DFT results

a-In–Ga–Zn–O with cation ratio In:Ga:Zn = 3:2:1, O vacancy (charge +1; the missing O was bonded to 1 In, 1 Ga and 2 Zn; nearest metals Ga at 1.9 Å, Zn at 2.2 Å, Zn at 2.2 Å, In at 2.4 Å and In at 3.5 Å) by r2SCAN meta-GGA (remark: not checked against measurements; a learned potential made the glass; it may ionize in a larger cell; this form is never the stable one in HSE06) => standard deviation of the whole ESR pattern from In, Ga and H hyperfine splittings 52.2 mT, standard deviation of the whole ESR pattern from In, Ga and H hyperfine splittings (without the nucleus that adds most) 21.2 mT, participation ratio of the spin (as a share of a cell of about 170 atoms) 0.046
the fourth intermediate in the aqueous oxidation of the Ge-Si bond of Ge(OH)3-SiH3 (a cluster model of SiGe) by H2O2, 3 further explicit waters, etchant at 1 mol/L, multistep oxidation; at this point: with the bond broken and nothing in its place by B3LYP-D4/C-PCM => Ge-Si distance (bond to the leaving group) 5.451 Å
Y-doped rutile TiO₂ with 2 Y replacing Ti and 1 O vacancy per 8 formula units, minimum-energy arrangement among those tried, (110) film, biaxial in-plane strain = -2%, P1, ideal rutile coordinate system with a ≤ b by r²SCAN+rVV10 (remark: not checked against measurements; for one orientation of the dopants; undoped rutile TiO2 comes out much too soft; includes local shifts around the defects) => mean polar displacement of Ti along a 0.090 Å, mean polar displacement of Ti along b 0.090 Å, mean polar displacement of Ti along c 0.002 Å
one F atom replacing one O atom in amorphous Ga-Zn oxide (Ga:Zn atomic ratio 1:5), fourfold oxygen site, Zn–O bonds of 1.89, 1.94, 1.96 and 2.19 Å before substitution, ε_F at the CBM, ½F₂ and ½O₂ as references by HISS (remark: a learned potential made the glass; not checked against measurements; one site in one model) => formation energy (charge +1) -0.46 eV
AlH₃(N(CH₃)₃)(ads) on Cu(111) by rev-vdW-DF2 (remark: this method missed its lab check on binding energies) => harmonic free energy of adsorption at 10 Pa (200 °C) -0.28 eV, harmonic free energy of adsorption at 10 Pa (300 °C) -0.02 eV, harmonic free energy of adsorption at 10 Pa (400 °C) 0.23 eV
Σ89 (850)[001] symmetric tilt grain boundary in fcc Ir by DFT (PBEsol) (remark: not checked against measurements) => work of separation 4.89 J/m²
aqueous-phase Si–H hydrolysis of Si(OH)₃-H by H2O, in pure water, 3 extra waters treated explicitly, associative pathway other than the most favorable one found by ωB97M-V/C-PCM//B3LYP-D4 (remark: this method missed its lab check) => Gibbs energy barrier at 25 °C (largest rise from the reactants or any minimum reached first) 116.2 kJ/mol
ZB GaN containing 12.5% boron (cation basis), zero pressure, one Ga₄₂B₆N₄₈ SQS by DFT (PBEsol) (remark: not checked against measurements) => lattice constant a 4.386 Å
single Bi atom on free-standing monolayer 1H-MoS₂ with one S of the top layer substituted by O by r²SCAN+rVV10 (remark: not checked against measurements; assumes that the spin changes freely) => barrier to pass through the sheet from where it lands (from above) 7.51 eV, barrier to pass through the sheet from where it lands (from below) 7.35 eV
[Ge(HO₂)₃(OH)₃]²⁻(aq), octahedral, singlet, ligand bound by 3 O, protonated at O ×3; ligand, in any protonation state: peroxide by B3LYP-D4/C-PCM with no outer waters => shortest bond length from Ge to the ligand's O 1.926 Å, longest bond length from Ge to the ligand's O 1.979 Å, shortest bond length from Ge to hydroxide 1.876 Å, longest bond length from Ge to hydroxide 1.897 Å
CH3CH2CH2 adsorbed on Mo(110) by rev-vdW-DF2 => shortest bond from adsorbate C to surface Mo 2.25 Å, shortest bond from adsorbate H to surface Mo 2.02 Å, C-C bond length within the adsorbate 1.52 Å, C-H bond length within the adsorbate 1.17 Å
perovskite (SrTiO₃)_8 cell with Mg occupying 1 and Ta occupying 2 of the Ti positions, stress-free P1 cell, most stable ordering found, pseudocubic frame with a ≤ b ≤ c by DFT (PBEsol) (remark: the same calculation in r2SCAN+rVV10 missed its lab check; the cell is polar, so this may be a frozen ferroelectric's response; its symmetry isn't settled; omits the quantum motion that keeps real SrTiO3 non-polar) => soft-mode frequency along a 72 cm-1, soft-mode frequency along b 72 cm-1, soft-mode frequency along c 126 cm-1, soft-mode share of the ionic permittivity along a 0.48, soft-mode share of the ionic permittivity along b 0.37, soft-mode share of the ionic permittivity along c 0.22
a-Si₃N₄ with an areal density of 4.3 per nm² for NH₂ and 4.3 per nm² for NH, reaction N-H* + HfCl4 → N-HfCl3* + HCl at a full inhibitor layer of dichlorodimethylsilane (bound by SiMe2Cl2 + H* → SiC2H6Cl* + HCl; 2.6 per nm²), less one molecule per cell,, cell footprint 1.16 nm² by ωB97M-V//r²SCAN+rVV10 (remark: not checked against measurements; from a constrained structure, not a true saddle; its edge-sharing tetrahedra may be unusually reactive; one patch of a glass that a learned potential made; the products lie above the transition state; the slab has a lower form) => transition-state energy (relative to the separated reactants) -0.63 eV, shift of the transition-state energy by the inhibitor (inhibited less uninhibited surface, each at its best site) 0.69 eV
a-InGaZnO₄, Ga atom (bonded to 4 O at 1.80 to 1.91 Å), pristine, quenched model 8 by HSE06 on r²SCAN geometries (remark: such values missed their lab check; a learned potential made the glass; the sign means little, as η is near 1) => quadrupole coupling C_Q of ⁷¹Ga -17.0 MHz
a-In–Ga–Zn–O with cation ratio In:Ga:Zn = 2:2:1, O atom (bonded to 1 In, 1 Ga and 1 Zn at 1.80 to 2.08 Å), pristine, quenched model 2 by r2SCAN meta-GGA (remark: such values missed their lab check; a learned potential made the glass) => quadrupole coupling C_Q of ¹⁷O 5.03 MHz, field-gradient asymmetry η 0.22
one Ta atom on free-standing monolayer h-BN with a single B vacancy by HSE06+rVV10 on r²SCAN+rVV10 geometries (remark: not checked against measurements; assumes that the spin changes freely; leaving the opening costs more) => barrier to pass through the sheet from where it lands 1.21 eV